Calculated properties

NbTaLu2O8 [Immm], [001] axis strained by +2.4%, remaining dimensions unchanged by DFT (PBEsol) => E_strain 6.378 meV per atom, applied uniaxial stress (σ > 0 for tension) 6.828 GPa